Br-covered Rh(111) at a coverage of 16.1 Br atoms/nm², starting from the clean surface (simulation cell with a 0.75 nm² cross-section parallel to the surface) was studied in r2SCAN+rVV10 (remark: a rebuilt layer, which a real surface needn't reach; from a provisional projection; r2SCAN+rVV10's magnetism here may be an artefact), where its back-bond strength as mean ICOHP before modification, Rh–Rh bonds that stay intact at surface Rh bonding to 1 added Br equals -1.27 eV and its post-modification mean ICOHP of surviving Rh-Rh back bonds at surface Rh bonded to 1 added Br equals -1.26 eV.